First-principles data

Task: estimate the DFT (PBEsol) result for TaTi2C3 in P-3m1.
Answer: near-Fermi-level density of states (DOS, window half-width ≈ 0.4 eV) 0.256 states/eV per atom

Task: estimate the DFT-LDA result for Zn replacing Al (Zn_Al) (4-fold site) in In4Al2N5As in Cm (sublattice concentration 1/6).
Answer: near-Fermi-level density of states (DOS, window half-width ≈ 0.4 eV) 0.042 states/eV per atom

Q: What does HSE06 hybrid DFT give for Li replacing Cu (Li_Cu) (next to 4 Cu, 4 Mg and 4 Pd) in Mg2Pd3Cu3 in Pmmm (sublattice concentration 1/12)?
A: The near-Fermi-level density of states (DOS, window half-width ≈ 0.4 eV) is 0.186 states/eV per atom.

Task: estimate the DFT (PBEsol) result for a neutral Au vacancy (site 3 of 4) in Au9AgIn2 in P4/mmm (24-atom cell).
Answer: near-Fermi-level density of states (DOS, window half-width ≈ 0.4 eV) 0.312 states/eV per atom